Formula & Space group & Case & Theory & Remark & Surface energy [J/m2] \\
\hline
Fe$_3$Co$_4$Ge(11-20) surface & No. 166 & - & r2SCAN & - & 2.34 \\
Hf$_2$MoAl$_3$(10-11) surface & No. 194 & - & r2SCAN & - & 2.07 \\
W3Al8 & C2/m & (31-2) surface & r2SCAN & - & 1.85 \\
AlGeP(11-21) surface & No. 156 & - & r2SCAN & may be polar & 1.16 \\
half-Heusler hafnium nickel tin(110) surface & No. 216 & ISPIN = 1 & r2SCAN & - & 2.11 \\
Ag$_2$CrCl$_6$(001) surface & No. 2 & - & r²SCAN+rVV10 & - & 0.11 \\
Li$_2$IrIn$_8$(113) surface & No. 123 & - & r2SCAN & - & 0.59 \\
TlAc$_3$O$_6$(131) surface & No. 36 & - & r2SCAN & - & 0.90 \\
Ti$_2$Si(110) surface & No. 140 & - & r2SCAN & - & 2.67 \\
Y$_3$ZrN$_4$(201) surface & No. 65 & - & r2SCAN & - & 1.21 \\
manganese aluminum oxide spinel(331) surface & - & - & r²SCAN+U & may be polar & 1.93 \\
Y$_7$Ru$_2$Te$_2$(001) surface & No. 44 & - & r2SCAN & - & 0.88 \\
MgZn$_4$Te$_5$(312) surface & No. 82 & - & r²SCAN+rVV10 & - & 0.44 \\
Rb$_3$Se$_2$S(10-11) surface & No. 189 & - & r²SCAN+rVV10 & - & 0.30 \\
distrontium cerate (Sr$_2$CeO$_4$) & No. 55 & (010) face & r²SCAN+rVV10 & - & 1.13 \\
SrIn$_2$As$_2$(20-21) surface & No. 194 & - & r²SCAN+rVV10 & - & 0.85 \\
Nb$_4$Fe$_4$Si$_7$(101) surface & No. 139 & - & r2SCAN & - & 2.36 \\
Y3Rh6Ga5 & Pmmn & (010) surface & r2SCAN & - & 1.53 \\
MgNbAg(001) surface & No. 129 & - & r2SCAN & - & 0.79 \\
LaAg$_4$Ga$_2$(150) surface & No. 65 & - & r2SCAN & - & 0.99 \\
Hf5TiC5 & C2/m & (20-1) surface & r2SCAN & - & 1.94 \\
TmNiGe(201) surface & No. 62 & ISPIN = 1 & r2SCAN & - & 1.56 \\
cadmoindite (cadmium indium sulfide) & - & (110) face & r²SCAN+rVV10 & may be polar & 0.73 \\
YCu4Si3 & P4/mmm & (101) surface & r2SCAN & - & 1.43 \\